Computed values

When NiCl$_2$ + O$_2$ + H$_2$ thermal ALD of Ni on an Ni(111) substrate, reactants dosed in the order listed (doses: 10 Pa for 2 s then 100 Pa for 10 s then 100 Pa for 10 s, with 5 s purges) is calculated with a mean-field microkinetic model on optB88-vdW//rev-vdW-DF2 (worse than guessing on published processes) (remark: this model missed its lab check; growth may be false or begin too cold, as the functionals may put it too far downhill; self-limited growth), the net Ni GPC at 100 °C is 1.3 atoms/nm², the net Ni GPC at 200 °C is 4.1 atoms/nm², the net Ni GPC at 300 °C is 4.2 atoms/nm² and the net Ni GPC at 400 °C is 4.9 atoms/nm².
We ran a mean-field microkinetic model on r2SCAN+rVV10//rev-vdW-DF2 (worse than guessing on published processes) on a thermal Ni(OCH(CH₃)CH₂N(CH₃)₂)2/SiH$_3$CH$_3$ ALD process for NiSi on the mixed Ni/Si-terminated (010) face of NiSi, with lattice axes chosen so that b < a < c (doses: 10 Pa for 2 s then 100 Pa for 10 s, with 5 s purges, dmap: 1-dimethylamino-2-propoxide) (remark: this model missed its lab check; growth from the precursor alone may be false; the precursor already loosens a ligand as it lands; the model has no sink for the precursor's carbon, so any that stays limits growth; saturation is unsure, as dense layers rebuild the surface; self-limited growth, off the film's composition, with solid C favoured) and found that its net Ni GPC at 200 °C is 0.98 atoms/nm² and its net Si GPC at 200 °C is 2.0 atoms/nm².